Sn2Pr2O7 (Fd-3m, no. 227) was studied in DFT (r2SCAN), where its proportion of tin s states at the bottom of the conduction band equals 35.7 %.